Relaxed structures from a DFT study of the reaction N-SiH(NH2)(NMe2)* + NH3 → N-SiH(NH2)2* + HNMe2 (co-reactant's ligand exchange; following N-H* + SiH(NMe2)3 → N-SiH(NMe2)2* + HNMe2 and then N-SiH(NMe2)2* + NH3 → N-SiH(NH2)(NMe2)* + HNMe2; the grafted Si is bonded to one NH of the surface) on β-Si3N4(0001) with 6.0 NH2 and 6.0 NH per nm²

They can include metastable forms, forms that only their symmetry keeps from distorting, and reference structures, such as a clean host or a free molecule. Many lattices were held, and may come from another functional. Learned potentials proposed many of the starting structures, and made any amorphous part.

A slab (2 C, 53 H, 71 N and 46 Si atoms), relaxed in r2SCAN+rVV10 with the first 60 atoms held:
172
Lattice="13.1581 0 0 -6.5791 11.3953 0 0 0 27.5" pbc="T T F"
H 10.907 0.976 6
H 6.859 1.361 6
H 1.971 1.461 6
H 4.328 4.775 6
H 0.28 5.159 6
H 8.55 5.26 6
H -2.251 8.573 6
H 6.859 8.958 6
H 1.971 9.058 6
H 4.546 1.866 6.36
H -0.657 2.727 6.36
H 9.268 3.005 6.359
H -2.033 5.664 6.36
H 5.922 6.525 6.36
H 2.69 6.803 6.359
H 4.546 9.463 6.36
H -0.657 10.323 6.36
H -3.89 10.602 6.359
N 8.772 0 7.197
Si 10.487 0.212 7.197
Si 7.731 1.378 7.197
Si 1.52 2.207 7.197
N -0.203 2.392 7.197
N 4.609 2.426 7.197
N 8.752 2.779 7.197
N 2.193 3.798 7.197
Si 3.908 4.011 7.197
Si 1.152 5.177 7.197
Si 8.099 6.006 7.197
N -1.97 6.225 7.197
N 6.376 6.19 7.197
N 2.173 6.577 7.197
N -4.386 7.597 7.197
Si -2.672 7.809 7.197
Si 7.731 8.975 7.197
Si 1.52 9.804 7.197
N -0.203 9.989 7.197
N 4.609 10.023 7.197
N -4.406 10.375 7.197
N 4.386 0 8.649
N 10.985 1.02 8.649
N 1.97 1.372 8.649
N 6.782 1.406 8.649
Si 5.059 1.591 8.649
Si -1.152 2.42 8.649
Si 9.251 3.586 8.649
N -2.193 3.798 8.649
N 4.406 4.818 8.649
N 0.203 5.205 8.649
N 8.549 5.171 8.649
Si -1.52 5.39 8.649
Si 5.427 6.218 8.649
Si 2.672 7.384 8.649
N 4.386 7.597 8.649
N -2.173 8.617 8.649
N 1.97 8.969 8.649
N 6.782 9.003 8.649
Si 5.059 9.188 8.649
Si -1.152 10.017 8.649
Si -3.908 11.183 8.649
Si 10.493 0.201 10.102
Si 7.738 1.389 10.102
Si 1.505 2.207 10.102
N -0.219 2.392 10.095
N 4.616 2.413 10.095
N 8.761 2.791 10.094
N 2.193 3.798 10.132
Si 3.914 3.998 10.101
Si 1.159 5.188 10.101
Si 8.086 6.007 10.102
N -1.961 6.212 10.095
N 6.361 6.19 10.094
N 2.183 6.589 10.092
N -4.386 7.597 10.133
Si -2.665 7.798 10.102
Si 7.738 8.987 10.102
Si 1.505 9.803 10.103
N -0.22 9.99 10.094
N 4.617 10.01 10.094
N -4.4 10.39 10.095
N 2.193 11.394 10.131
Si 2.67 7.399 11.55
N 4.383 0.003 11.646
N 10.992 1.002 11.555
N 1.951 1.376 11.557
N 6.795 1.422 11.555
Si 5.077 1.588 11.557
Si -1.163 2.408 11.557
Si 9.247 3.601 11.556
N -2.192 3.798 11.648
N 4.413 4.799 11.555
N 0.216 5.22 11.556
N 8.534 5.175 11.555
Si -1.505 5.386 11.556
Si 5.419 6.204 11.555
N 4.388 7.596 11.648
N -2.169 8.602 11.555
N 1.946 8.968 11.558
N 6.795 9.016 11.556
Si 5.076 9.184 11.554
Si -1.165 10.009 11.555
Si -3.914 11.199 11.557
N -0.156 2.422 12.938
N 4.571 2.452 12.943
N 8.752 2.727 12.938
N 6.426 6.217 12.935
N -2.016 6.254 12.937
N 2.198 6.503 12.932
N -0.162 10.029 12.934
N 4.561 10.05 12.935
N -4.407 10.323 12.94
Si 10.475 0.23 13.02
Si 7.723 1.364 13.019
Si 1.537 2.207 13.021
Si 3.901 4.02 13.017
Si 1.145 5.153 13.016
Si 8.121 6.007 13.019
Si -2.68 7.826 13.018
Si 7.723 8.959 13.018
Si 1.531 9.815 13.021
N 8.772 0.002 13.169
N 2.197 3.795 13.182
N -4.385 7.598 13.183
H 4.154 1.819 13.626
H 9.511 2.676 13.621
H -0.5 3.096 13.625
H -2.428 5.621 13.624
H 2.989 6.393 13.573
H 6.086 6.895 13.618
H 4.156 9.414 13.62
H -3.646 10.273 13.619
H -0.502 10.706 13.618
H 1.879 7.913 14.204
N 10.91 1.128 14.427
N 6.734 1.281 14.431
N 2.101 1.376 14.427
N 4.338 4.94 14.417
N 0.148 5.1 14.424
N 8.68 5.176 14.426
N -2.237 8.731 14.422
N 2.015 8.912 14.399
N 6.715 8.889 14.429
H 1.791 0.423 14.56
H 11.89 1.335 14.565
H 6.074 2.028 14.598
H 8.378 4.221 14.561
H 5.322 5.121 14.565
H -0.509 5.859 14.555
H -1.254 8.93 14.555
H 6.071 9.66 14.56
H 10.473 0.793 15.277
H 7.236 1.024 15.272
H 2.037 1.911 15.283
H 3.878 4.655 15.272
H 0.652 4.903 15.279
H 8.627 5.711 15.283
H -2.668 8.41 15.28
H 7.232 8.704 15.279
H 4.06 7.789 16.006
Si 2.178 9.256 16.064
H 2.538 10.695 16.205
N 3.317 8.1 16.616
H -0.729 7.693 16.671
H -0.944 10.256 16.711
H 0.869 7.008 17.036
N 0.811 9.1 17.096
C 0.174 7.812 17.292
H 0.474 11.156 17.287
C -0.07 10.213 17.383
H 3.578 8.04 17.587
H -0.127 7.681 18.341
H -0.447 10.15 18.413

A slab (49 H, 71 N and 46 Si atoms), relaxed in r2SCAN+rVV10 with the first 60 atoms held:
166
Lattice="13.1581 0 0 -6.5791 11.3953 0 0 0 27.5" pbc="T T F"
H 10.907 0.976 6
H 6.859 1.361 6
H 1.971 1.461 6
H 4.328 4.775 6
H 0.28 5.159 6
H 8.55 5.26 6
H -2.251 8.573 6
H 6.859 8.958 6
H 1.971 9.058 6
H 4.546 1.866 6.36
H -0.657 2.727 6.36
H 9.268 3.005 6.359
H -2.033 5.664 6.36
H 5.922 6.525 6.36
H 2.69 6.803 6.359
H 4.546 9.463 6.36
H -0.657 10.323 6.36
H -3.89 10.602 6.359
N 8.772 0 7.197
Si 10.487 0.212 7.197
Si 7.731 1.378 7.197
Si 1.52 2.207 7.197
N -0.203 2.392 7.197
N 4.609 2.426 7.197
N 8.752 2.779 7.197
N 2.193 3.798 7.197
Si 3.908 4.011 7.197
Si 1.152 5.177 7.197
Si 8.099 6.006 7.197
N -1.97 6.225 7.197
N 6.376 6.19 7.197
N 2.173 6.577 7.197
N -4.386 7.597 7.197
Si -2.672 7.809 7.197
Si 7.731 8.975 7.197
Si 1.52 9.804 7.197
N -0.203 9.989 7.197
N 4.609 10.023 7.197
N -4.406 10.375 7.197
N 4.386 0 8.649
N 10.985 1.02 8.649
N 1.97 1.372 8.649
N 6.782 1.406 8.649
Si 5.059 1.591 8.649
Si -1.152 2.42 8.649
Si 9.251 3.586 8.649
N -2.193 3.798 8.649
N 4.406 4.818 8.649
N 0.203 5.205 8.649
N 8.549 5.171 8.649
Si -1.52 5.39 8.649
Si 5.427 6.218 8.649
Si 2.672 7.384 8.649
N 4.386 7.597 8.649
N -2.173 8.617 8.649
N 1.97 8.969 8.649
N 6.782 9.003 8.649
Si 5.059 9.188 8.649
Si -1.152 10.017 8.649
Si -3.908 11.183 8.649
Si 10.493 0.2 10.104
Si 7.738 1.386 10.102
Si 1.504 2.207 10.102
N -0.221 2.391 10.097
N 4.618 2.413 10.095
N 8.76 2.79 10.092
N 2.193 3.798 10.132
Si 3.914 3.997 10.101
Si 1.16 5.189 10.101
Si 8.086 6.009 10.099
N -1.962 6.211 10.094
N 6.361 6.19 10.094
N 2.182 6.59 10.094
N -4.385 7.598 10.13
Si -2.664 7.798 10.101
Si 7.739 8.987 10.101
Si 1.505 9.802 10.106
N -0.219 9.989 10.092
N 4.619 10.01 10.096
N -4.4 10.39 10.094
N 2.194 11.392 10.131
Si 9.244 3.603 11.548
N 4.384 0.005 11.64
N 10.99 0.998 11.562
N 1.946 1.374 11.557
N 6.799 1.418 11.555
Si 5.081 1.589 11.557
Si -1.165 2.404 11.56
N 4.413 4.799 11.555
N 0.215 5.219 11.555
N 8.534 5.178 11.552
Si -1.505 5.384 11.554
Si 5.417 6.205 11.555
Si 2.669 7.402 11.554
N 4.388 7.596 11.648
N -2.166 8.601 11.554
N 1.942 8.968 11.565
N 6.798 9.013 11.556
Si 5.078 9.183 11.555
Si -1.165 10.012 11.55
Si -3.911 11.2 11.554
N 10.963 3.797 11.651
N -0.159 2.431 12.945
N 4.575 2.453 12.94
N 8.737 2.73 12.927
N -2.019 6.249 12.935
N 6.424 6.22 12.936
N 2.197 6.504 12.934
N -0.167 10.039 12.929
N 4.572 10.053 12.933
N -4.398 10.32 12.935
Si 10.471 0.221 13.03
Si 7.717 1.358 13.027
Si 1.538 2.204 13.021
Si 3.902 4.018 13.017
Si 1.149 5.153 13.013
Si 8.118 6.009 13.015
Si -2.677 7.826 13.017
Si 7.729 8.96 13.017
Si 1.524 9.808 13.035
N 2.197 3.793 13.18
N -4.382 7.596 13.184
N 2.192 11.392 13.178
H 4.176 1.819 13.634
H 9.448 2.789 13.648
H -0.468 3.153 13.599
H -2.433 5.616 13.619
H 2.983 6.406 13.582
H 6.084 6.897 13.62
H -3.642 10.28 13.62
H -0.511 10.717 13.609
H 4.245 9.427 13.667
H 1.815 7.909 14.259
N 6.759 1.287 14.447
N 2.1 1.371 14.426
N 4.333 4.935 14.418
N 0.142 5.093 14.418
N 8.665 5.17 14.429
N -2.222 8.72 14.425
N 1.94 8.907 14.436
N 6.733 8.903 14.433
N 10.966 0.982 14.494
H 11.848 1.476 14.513
H -0.519 5.851 14.531
H -1.233 8.908 14.534
H 1.781 0.42 14.553
H 8.271 4.252 14.591
H 5.312 5.145 14.559
H 6.102 9.681 14.573
H 6.106 2.022 14.669
H 10.274 1.393 15.104
H 7.205 0.866 15.256
H 2.014 1.904 15.282
H 3.886 4.64 15.276
H 0.652 4.928 15.277
H 8.617 5.732 15.27
H -2.624 8.36 15.282
H 7.256 8.707 15.278
H 4.239 10.738 15.92
Si 2.352 9.293 16.052
N 3.911 9.904 16.407
H 0.277 10.379 16.423
H 4.657 9.227 16.489
N 1.265 10.527 16.587
H 2.277 7.998 16.788
H 1.408 10.893 17.518

A slab (49 H, 71 N and 46 Si atoms), relaxed in r2SCAN+rVV10 with the first 60 atoms held:
166
Lattice="13.1581 0 0 -6.5791 11.3953 0 0 0 27.5" pbc="T T F"
H 10.907 0.976 6
H 6.859 1.361 6
H 1.971 1.461 6
H 4.328 4.775 6
H 0.28 5.159 6
H 8.55 5.26 6
H -2.251 8.573 6
H 6.859 8.958 6
H 1.971 9.058 6
H 4.546 1.866 6.36
H -0.657 2.727 6.36
H 9.268 3.005 6.359
H -2.033 5.664 6.36
H 5.922 6.525 6.36
H 2.69 6.803 6.359
H 4.546 9.463 6.36
H -0.657 10.323 6.36
H -3.89 10.602 6.359
N 8.772 0 7.197
Si 10.487 0.212 7.197
Si 7.731 1.378 7.197
Si 1.52 2.207 7.197
N -0.203 2.392 7.197
N 4.609 2.426 7.197
N 8.752 2.779 7.197
N 2.193 3.798 7.197
Si 3.908 4.011 7.197
Si 1.152 5.177 7.197
Si 8.099 6.006 7.197
N -1.97 6.225 7.197
N 6.376 6.19 7.197
N 2.173 6.577 7.197
N -4.386 7.597 7.197
Si -2.672 7.809 7.197
Si 7.731 8.975 7.197
Si 1.52 9.804 7.197
N -0.203 9.989 7.197
N 4.609 10.023 7.197
N -4.406 10.375 7.197
N 4.386 0 8.649
N 10.985 1.02 8.649
N 1.97 1.372 8.649
N 6.782 1.406 8.649
Si 5.059 1.591 8.649
Si -1.152 2.42 8.649
Si 9.251 3.586 8.649
N -2.193 3.798 8.649
N 4.406 4.818 8.649
N 0.203 5.205 8.649
N 8.549 5.171 8.649
Si -1.52 5.39 8.649
Si 5.427 6.218 8.649
Si 2.672 7.384 8.649
N 4.386 7.597 8.649
N -2.173 8.617 8.649
N 1.97 8.969 8.649
N 6.782 9.003 8.649
Si 5.059 9.188 8.649
Si -1.152 10.017 8.649
Si -3.908 11.183 8.649
Si 10.492 0.201 10.102
Si 7.739 1.39 10.102
Si 1.505 2.208 10.102
N -0.219 2.392 10.094
N 4.617 2.413 10.095
N 8.761 2.792 10.095
N 2.192 3.798 10.132
Si 3.914 3.998 10.101
Si 1.158 5.188 10.101
Si 8.086 6.006 10.103
N -1.962 6.212 10.094
N 6.361 6.191 10.094
N 2.182 6.589 10.093
N -4.386 7.597 10.135
Si -2.665 7.798 10.102
Si 7.738 8.987 10.102
Si 1.505 9.803 10.103
N -0.219 9.988 10.093
N 4.617 10.01 10.095
N -4.399 10.389 10.095
N 2.193 11.393 10.131
N 4.385 0.004 11.642
N 10.991 1.002 11.555
N 1.95 1.375 11.556
N 6.798 1.421 11.555
Si 5.081 1.589 11.556
Si -1.164 2.408 11.555
Si 9.245 3.599 11.559
N 10.964 3.798 11.646
N 4.412 4.801 11.555
N 0.214 5.223 11.556
N 8.529 5.174 11.558
Si -1.507 5.384 11.555
Si 5.417 6.206 11.554
Si 2.669 7.398 11.551
N 4.387 7.596 11.646
N -2.167 8.601 11.557
N 1.943 8.966 11.561
N 6.794 9.018 11.557
Si 5.074 9.184 11.554
Si -1.165 10.01 11.552
Si -3.91 11.2 11.554
N -0.156 2.429 12.935
N 4.569 2.453 12.937
N 8.753 2.724 12.941
N -2.025 6.248 12.936
N 6.422 6.225 12.937
N 2.196 6.506 12.935
N -0.164 10.035 12.934
N 4.555 10.049 12.933
N -4.398 10.321 12.937
Si 10.475 0.233 13.023
Si 7.721 1.364 13.026
Si 1.537 2.208 13.018
Si 3.901 4.02 13.016
Si 1.145 5.154 13.015
Si 8.116 6.007 13.021
Si -2.684 7.823 13.016
Si 7.725 8.963 13.016
Si 1.529 9.818 13.02
N 2.196 3.796 13.181
N 8.77 7.599 13.188
N 2.192 11.393 13.171
H 4.172 1.82 13.631
H 9.507 2.668 13.629
H -0.496 3.106 13.62
H -2.45 5.614 13.614
H 2.986 6.399 13.577
H 6.077 6.896 13.623
H 4.184 9.417 13.639
H -3.639 10.275 13.619
H -0.494 10.741 13.595
H 1.819 7.907 14.224
N 10.915 1.127 14.429
N 6.731 1.275 14.428
N 2.096 1.374 14.426
N 4.337 4.934 14.419
N 0.143 5.101 14.421
N 8.676 5.175 14.426
N -2.219 8.721 14.423
N 1.964 8.902 14.419
N 6.719 8.925 14.433
H 1.784 0.42 14.547
H 11.899 1.352 14.511
H -0.532 5.846 14.53
H -1.227 8.918 14.493
H 6.1 9.723 14.533
H 6.093 2.029 14.634
H 8.385 4.215 14.554
H 5.32 5.13 14.557
H 10.588 0.644 15.263
H 7.183 0.89 15.252
H 2.005 1.904 15.283
H 3.896 4.622 15.274
H 0.647 4.935 15.283
H 8.611 5.703 15.286
H -2.577 8.332 15.287
H 7.257 8.78 15.28
Si 2.128 9.252 16.07
H 4.468 9.378 16.324
H 0.013 10.275 16.323
N 3.655 9.969 16.454
N 0.974 10.423 16.603
H 1.977 7.93 16.752
H 3.744 10.457 17.336
H 0.991 10.726 17.568

A slab (49 H, 71 N and 46 Si atoms), relaxed in r2SCAN+rVV10 with the first 60 atoms held:
166
Lattice="13.1581 0 0 -6.5791 11.3953 0 0 0 27.5" pbc="T T F"
H 10.907 0.976 6
H 6.859 1.361 6
H 1.971 1.461 6
H 4.328 4.775 6
H 0.28 5.159 6
H 8.55 5.26 6
H -2.251 8.573 6
H 6.859 8.958 6
H 1.971 9.058 6
H 4.546 1.866 6.36
H -0.657 2.727 6.36
H 9.268 3.005 6.359
H -2.033 5.664 6.36
H 5.922 6.525 6.36
H 2.69 6.803 6.359
H 4.546 9.463 6.36
H -0.657 10.323 6.36
H -3.89 10.602 6.359
N 8.772 0 7.197
Si 10.487 0.212 7.197
Si 7.731 1.378 7.197
Si 1.52 2.207 7.197
N -0.203 2.392 7.197
N 4.609 2.426 7.197
N 8.752 2.779 7.197
N 2.193 3.798 7.197
Si 3.908 4.011 7.197
Si 1.152 5.177 7.197
Si 8.099 6.006 7.197
N -1.97 6.225 7.197
N 6.376 6.19 7.197
N 2.173 6.577 7.197
N -4.386 7.597 7.197
Si -2.672 7.809 7.197
Si 7.731 8.975 7.197
Si 1.52 9.804 7.197
N -0.203 9.989 7.197
N 4.609 10.023 7.197
N -4.406 10.375 7.197
N 4.386 0 8.649
N 10.985 1.02 8.649
N 1.97 1.372 8.649
N 6.782 1.406 8.649
Si 5.059 1.591 8.649
Si -1.152 2.42 8.649
Si 9.251 3.586 8.649
N -2.193 3.798 8.649
N 4.406 4.818 8.649
N 0.203 5.205 8.649
N 8.549 5.171 8.649
Si -1.52 5.39 8.649
Si 5.427 6.218 8.649
Si 2.672 7.384 8.649
N 4.386 7.597 8.649
N -2.173 8.617 8.649
N 1.97 8.969 8.649
N 6.782 9.003 8.649
Si 5.059 9.188 8.649
Si -1.152 10.017 8.649
Si -3.908 11.183 8.649
Si 10.492 0.201 10.102
Si 7.738 1.389 10.103
Si 1.505 2.208 10.102
N -0.219 2.392 10.094
N 4.618 2.413 10.095
N 8.76 2.792 10.094
N 2.193 3.799 10.132
Si 3.914 3.998 10.101
Si 1.159 5.189 10.101
Si 8.086 6.006 10.102
N -1.962 6.212 10.094
N 6.361 6.19 10.094
N 2.182 6.59 10.093
N -4.385 7.597 10.133
Si -2.664 7.798 10.102
Si 7.739 8.986 10.101
Si 1.505 9.803 10.103
N -0.219 9.989 10.092
N 4.618 10.01 10.095
N -4.4 10.39 10.094
N 2.193 11.393 10.132
N 4.383 0.004 11.643
N 10.99 1.003 11.556
N 1.95 1.376 11.556
N 6.798 1.42 11.557
Si 5.079 1.588 11.557
Si -1.164 2.408 11.556
Si 9.245 3.599 11.558
N -2.194 3.798 11.647
N 4.414 4.799 11.555
N 0.214 5.221 11.556
N 8.531 5.174 11.556
Si -1.507 5.385 11.555
Si 5.418 6.205 11.555
Si 2.67 7.4 11.551
N 4.388 7.596 11.647
N -2.166 8.601 11.556
N 1.945 8.968 11.559
N 6.796 9.014 11.556
Si 5.075 9.184 11.555
Si -1.165 10.011 11.552
Si -3.913 11.201 11.555
N -0.156 2.427 12.936
N 4.57 2.453 12.941
N 8.755 2.722 12.94
N -2.022 6.248 12.936
N 6.425 6.222 12.936
N 2.195 6.505 12.932
N -0.162 10.036 12.928
N 4.567 10.054 12.933
N -4.403 10.323 12.938
Si 10.479 0.23 13.022
Si 7.724 1.36 13.024
Si 1.537 2.208 13.019
Si 3.901 4.021 13.018
Si 1.146 5.154 13.015
Si 8.119 6.008 13.018
Si -2.679 7.825 13.018
Si 7.726 8.961 13.016
Si 1.53 9.813 13.021
N 2.197 3.796 13.181
N -4.385 7.598 13.185
N 2.196 11.392 13.183
H 4.158 1.819 13.627
H 9.512 2.669 13.624
H -0.496 3.103 13.622
H -2.453 5.615 13.612
H 2.981 6.407 13.581
H 6.082 6.895 13.621
H -3.643 10.276 13.618
H -0.498 10.719 13.61
H 4.232 9.433 13.665
H 1.798 7.906 14.239
N 10.918 1.136 14.426
N 6.73 1.279 14.43
N 2.097 1.375 14.426
N 4.337 4.94 14.416
N 0.146 5.105 14.423
N 8.68 5.174 14.424
N -2.228 8.726 14.421
N 1.956 8.902 14.415
N 6.729 8.904 14.437
H 11.904 1.346 14.523
H -0.543 5.842 14.511
H -1.248 8.956 14.529
H 1.783 0.423 14.556
H 6.074 2.027 14.604
H 8.382 4.216 14.551
H 5.319 5.131 14.562
H 6.098 9.684 14.579
H 10.557 0.713 15.273
H 7.208 0.981 15.271
H 2.027 1.911 15.281
H 3.876 4.665 15.273
H 0.66 4.977 15.286
H 8.615 5.704 15.283
H -2.632 8.394 15.287
H 7.271 8.729 15.276
Si 2.293 9.277 16.035
H 4.615 8.732 16.178
N 3.968 9.489 16.357
H 1.72 10.599 16.423
H 0.735 7.609 16.719
N 1.672 7.932 16.919
H 4.275 10.053 17.135
H 1.869 7.85 17.906

A slab (49 H, 71 N and 46 Si atoms), relaxed in r2SCAN+rVV10 with the first 60 atoms held:
166
Lattice="13.1581 0 0 -6.5791 11.3953 0 0 0 27.5" pbc="T T F"
H 10.907 0.976 6
H 6.859 1.361 6
H 1.971 1.461 6
H 4.328 4.775 6
H 0.28 5.159 6
H 8.55 5.26 6
H -2.251 8.573 6
H 6.859 8.958 6
H 1.971 9.058 6
H 4.546 1.866 6.36
H -0.657 2.727 6.36
H 9.268 3.005 6.359
H -2.033 5.664 6.36
H 5.922 6.525 6.36
H 2.69 6.803 6.359
H 4.546 9.463 6.36
H -0.657 10.323 6.36
H -3.89 10.602 6.359
N 8.772 0 7.197
Si 10.487 0.212 7.197
Si 7.731 1.378 7.197
Si 1.52 2.207 7.197
N -0.203 2.392 7.197
N 4.609 2.426 7.197
N 8.752 2.779 7.197
N 2.193 3.798 7.197
Si 3.908 4.011 7.197
Si 1.152 5.177 7.197
Si 8.099 6.006 7.197
N -1.97 6.225 7.197
N 6.376 6.19 7.197
N 2.173 6.577 7.197
N -4.386 7.597 7.197
Si -2.672 7.809 7.197
Si 7.731 8.975 7.197
Si 1.52 9.804 7.197
N -0.203 9.989 7.197
N 4.609 10.023 7.197
N -4.406 10.375 7.197
N 4.386 0 8.649
N 10.985 1.02 8.649
N 1.97 1.372 8.649
N 6.782 1.406 8.649
Si 5.059 1.591 8.649
Si -1.152 2.42 8.649
Si 9.251 3.586 8.649
N -2.193 3.798 8.649
N 4.406 4.818 8.649
N 0.203 5.205 8.649
N 8.549 5.171 8.649
Si -1.52 5.39 8.649
Si 5.427 6.218 8.649
Si 2.672 7.384 8.649
N 4.386 7.597 8.649
N -2.173 8.617 8.649
N 1.97 8.969 8.649
N 6.782 9.003 8.649
Si 5.059 9.188 8.649
Si -1.152 10.017 8.649
Si -3.908 11.183 8.649
Si 10.493 0.201 10.102
Si 7.738 1.39 10.102
Si 1.505 2.208 10.102
N -0.219 2.393 10.095
N 4.616 2.413 10.095
N 8.76 2.792 10.095
N 2.193 3.799 10.132
Si 3.914 3.998 10.101
Si 1.159 5.189 10.102
Si 8.086 6.007 10.102
N -1.961 6.212 10.094
N 6.361 6.189 10.094
N 2.183 6.589 10.093
N -4.386 7.597 10.132
Si -2.665 7.798 10.102
Si 7.738 8.987 10.102
Si 1.505 9.803 10.102
N -0.219 9.989 10.094
N 4.618 10.01 10.095
N -4.4 10.39 10.094
N 2.193 11.394 10.13
N 4.383 0.002 11.645
N 10.993 1.001 11.555
N 1.95 1.377 11.556
N 6.793 1.422 11.555
Si 5.075 1.587 11.556
Si -1.163 2.409 11.557
Si 9.247 3.602 11.557
N -2.193 3.799 11.647
N 4.415 4.799 11.556
N 0.216 5.222 11.557
N 8.532 5.175 11.555
Si -1.505 5.386 11.556
Si 5.419 6.205 11.555
Si 2.671 7.399 11.551
N 4.389 7.596 11.647
N -2.168 8.602 11.555
N 1.949 8.968 11.557
N 6.795 9.017 11.556
Si 5.076 9.184 11.555
Si -1.165 10.008 11.554
Si -3.914 11.199 11.556
N -0.157 2.424 12.939
N 4.568 2.449 12.943
N 8.753 2.727 12.938
N 6.425 6.219 12.937
N -2.017 6.252 12.937
N 2.198 6.508 12.935
N -0.16 10.027 12.931
N 4.559 10.049 12.936
N -4.405 10.323 12.939
Si 10.475 0.229 13.019
Si 7.724 1.364 13.017
Si 1.536 2.208 13.02
Si 3.901 4.019 13.017
Si 1.147 5.157 13.017
Si 8.12 6.008 13.019
Si -2.679 7.826 13.019
Si 7.724 8.96 13.018
Si 1.534 9.814 13.016
N 8.772 0.003 13.162
N 2.197 3.796 13.18
N -4.385 7.599 13.183
H 4.145 1.816 13.623
H 9.514 2.672 13.618
H -0.498 3.098 13.625
H -2.435 5.619 13.62
H 2.984 6.407 13.582
H 6.086 6.9 13.618
H 4.16 9.416 13.628
H -3.644 10.275 13.618
H -0.505 10.692 13.624
H 1.861 7.937 14.265
N 10.906 1.127 14.427
N 6.741 1.288 14.441
N 2.1 1.376 14.426
N 4.341 4.932 14.421
N 0.149 5.105 14.425
N 8.681 5.176 14.424
N -2.238 8.725 14.428
N 2.013 8.938 14.42
N 6.719 8.892 14.427
H -0.518 5.858 14.536
H 1.787 0.423 14.553
H 11.885 1.337 14.568
H 6.079 2.041 14.577
H 8.381 4.22 14.556
H 5.325 5.124 14.552
H -1.257 8.918 14.581
H 6.07 9.657 14.561
H 10.467 0.79 15.275
H 7.286 1.122 15.28
H 2.021 1.909 15.282
H 3.91 4.605 15.277
H 0.662 4.947 15.284
H 8.624 5.708 15.283
H -2.686 8.403 15.277
H 7.227 8.693 15.28
Si 1.884 9.402 16.063
H 2.428 10.786 16.168
H 3.53 7.758 16.529
H -0.244 10.324 16.62
N 0.349 9.533 16.825
N 2.695 8.162 16.925
H -0.206 8.7 16.966
H 2.739 8.185 17.933
